First-principles data

Q: What does RPBE//rev-vdW-DF2 give for CH2C(CH2)NC adsorbed on Ni-terminated δ-Ni2Si(100) (axes b < a < c) precovered with 7.6 Si per nm² (1.05 nm² cell) (remark: the same calculation in rev-vdW-DF2 missed its lab check on clean surfaces)?
A: The formation energy (against CH4(g), NH3(g) and H2(g)) is 6.63 eV and the change in adsorption energy from the clean surface (positive if weaker) is 0.28 eV.

Task: estimate the LAK on r2SCAN geometries result for an O atom (bonded to 1 In and 2 Ga; 2.09 Å from the defect) at interstitial H (charge -1; as a hydroxyl; nearest metals Ga at 2.5 Å, Ga at 2.6 Å, Ga at 2.8 Å, Ga at 3.0 Å and Ga at 3.2 Å) in amorphous indium gallium oxide with an atomic In:Ga ratio of 1:5 (remark: such values missed their lab check; a learned potential made the glass; metals trap two of the electrons, and in HSE06 such forms are almost never as stable as charge +1; includes a lasting rearrangement of the glass).
Answer: quadrupole coupling C_Q of ¹⁷O 3.65 MHz

Task: estimate the GGA-PBEsol result for the Si_{Ge}-Fᵢ associate in Ge (exp. lattice, q = -1, C3v) (remark: the cell may be too small; may depend on the cell's size and k-points).
Answer: bond length Si-F (at the defect) 1.808 Å

Q: What does HISS give for interstitial O near the interface of Hf0.5Zr0.5O2/SiO2 on Si(001) (0.7 Å into the amorphous SiO2 from interface 2, the first interface of SiO2 with Hf0.5Zr0.5O2, bonded to 1 Hf + 2 Zr at charge 0, bonded to 1 Hf + 2 Si at charge -2) (remark: one site in one model; shallow levels aren't counted; its depth differs with its charge)?
A: The stable charge across the gap of Si is -2 e.

Q: What does LDA on r2SCAN+rVV10 geometries give for a shorted Hf₀.₅Zr₀.₅O₂-based FeCAP (Pca21 phase, (111) orientation) with Rh(111) electrodes (6 cation planes thick, ordered alloy, fcc Rh strained to fit the film, abrupt single-domain model, polarization counted from cubic fluorite, with 1/2 O removed and 1/2 N added for each outermost cation at its top interface, polarized toward the top interface) (remark: the same calculation in HSE06 missed its lab check)?
A: The electron barrier (interface that the polarization points away from) is 1.69 eV, the electron barrier (interface that the polarization points toward) is 1.45 eV, the hole barrier (interface that the polarization points away from) is 2.29 eV and the hole barrier (interface that the polarization points toward) is 2.53 eV.

Q: What does GGA-PBEsol give for a single Ag adatom on Cu(111) with both in-plane lattice constants reduced by 1.5% (remark: the same calculation in r2SCAN+rVV10 missed its lab check on metal adatoms)?
A: The adsorption energy from the free atom (negative if bound) is -2.602 eV.

Q: What does r2SCAN ΔSCF on r2SCAN+rVV10 geometries give for a Si atom (in C2H6ClO3Si; bonded to O, C and Cl, and to O of the surface) of the adsorbed product of the step O-SiMe2Cl* + O3 → O-SiMeCl(OOOMe)* (earlier: SiMe2Cl2 binds at O-H and loses Cl as HCl) on hydroxylated α-cristobalite SiO₂(101) (single silanols, 4.9 OH/nm²) (adsorbate coverage of 0.61 per nm²) (remark: not checked against measurements; the product may have lower forms)?
A: The core-level Si 2p3/2 binding-energy shift (relative to Si bonded to 2 C and 2 Cl in gaseous SiMe2Cl2) is 0.14 eV, the initial-state part of the Si 2p3/2 shift (relative to Si bonded to 2 C and 2 Cl in gaseous SiMe2Cl2) is 0.58 eV and the final-state (screening) part of the Si 2p3/2 shift (relative to Si bonded to 2 C and 2 Cl in gaseous SiMe2Cl2) is -0.44 eV.

Task: estimate the optB88-vdW//rev-vdW-DF2 result for the reaction Mo(C6H6)2(g) + Si2Cl6(g) + 3 H2(g) → MoSi2(s) + 2 C6H6(g) + 6 HCl(g) (remark: this method missed its lab check, putting depositions too far uphill).
Answer: electronic reaction energy 1.96 eV, reaction free energy with each gas at 1 bar (200 °C) -0.21 eV, reaction free energy with each gas at 1 bar (300 °C) -0.66 eV and reaction free energy with each gas at 1 bar (400 °C) -1.10 eV

Task: estimate the RPBE//rev-vdW-DF2 result for the reaction Zr(Cp)* → Zr* + (Cp)* on Al-terminated D023-ZrAl3(110) (remark: this method puts whole depositions too far uphill).
Answer: reaction energy (each species adsorbed separately) 2.03 eV

Q: What does rev-vdW-DF2//r2SCAN+rVV10 give for the etch step SOCl2(g) → Cl (on 1 Ga) + SOCl (on 1 Ga and 1 N) (SOCl2 breaking its S-Cl bond) on (101̄0) face of GaN with no preadsorbed species (lateral cell size: 0.99 nm²) (remark: not checked against measurements)?
A: The adsorption energy before reaction (negative if bound) is -0.70 eV.

Q: What does transition-state theory with Eckart tunneling on PW6B95-D3(BJ)//ωB97X-D3(BJ) give for the gas-phase reaction WO(OH)₃F + H₂O → WO(OH)₄ + HF (remark: the same calculation in ωB97M-V missed its lab check on rates)?
A: The log10 of the rate constant in cm³ molecule⁻¹ s⁻¹ (100 °C, high-pressure limit) is -16.7, the log10 of the rate constant in cm³ molecule⁻¹ s⁻¹ (200 °C, high-pressure limit) is -16.0, the log10 of the rate constant in cm³ molecule⁻¹ s⁻¹ (300 °C, high-pressure limit) is -15.6 and the log10 of the rate constant in cm³ molecule⁻¹ s⁻¹ (400 °C, high-pressure limit) is -15.3.

Task: estimate the DD-RSH-CAM result for the Si_{Sb} defect in ordered AlSb₀.₁₂₅As₀.₈₇₅ (F4̄3m, cubic) (alloy with ordered site occupancies).
Answer: distance from the Si atom to its nearest neighbour, Al (charge 0) 2.41 Å, displacement of the Si atom from the lattice site (charge 0) 0.05 Å, distance from the Si atom to its nearest neighbour, Al (charge -1) 2.39 Å and displacement of the Si atom from the lattice site (charge -1) 0.01 Å